Simulation summary

GGA-PBEsol predicts that AuLi2AsSe4 (P-42m) (lattice fixed to that of AuLi2AsS4) has a lowest zone-centre optic mode frequency (negative when imaginary) of -40.32 cm⁻¹.

EAM (force field) gives Co3Ag intermetallic (P-6m2) a lowest zone-centre optic mode frequency (negative when imaginary) of 70.29 cm⁻¹.

revPBE+D3 predicts that CdZn2Te3 (C2221) has a lowest zone-centre optic mode frequency (negative when imaginary) of 21.56 cm⁻¹.

GGA-PBEsol predicts that Sn3SeTe2 (P-3m1) (at 8 GPa) has a lowest zone-centre optic mode frequency (negative when imaginary) of 79.55 cm⁻¹.